DFT results

At the TASK level, V_O near the a-HfO<sub>2</sub>/a-In<sub>2</sub>O<sub>3</sub> interface (5.4 Å into the amorphous HfO2 from interface 1) (remark: one site in one model; shallow levels aren't counted; a nearby site is lower; a lower state of another sort isn't counted; a lower structure may be missing) shows a most stable charge state over the full E<sub>F</sub> range of the a-In<sub>2</sub>O<sub>3</sub> bandgap of 2 e.